Computed values

Compound; Case; Theory; Remark; d(H–Ga) of the new bond in the product [Å]
fluorinated β-Ga2O3(010), with 11.6 F per nm²; ligand transfer F* + SiH4 → H* + SiH3F, which hands H to a top Ga atom (originally bonded to 3 F and 2 O), 1.37 nm² cell; r²SCAN+rVV10; the surface is metastable, as it has a lower form; 1.52